Computed values

W2Mo2S5Te3 (Cm), sheet, 2 layers by DFT (PBE) (remark: doubtful) => CBM depth below vacuum 3.06 eV
Ga2Al3Sb5 (Imm2), (100) surface, 8.7 Å film by DFT (r2SCAN) => CBM depth below vacuum 4.00 eV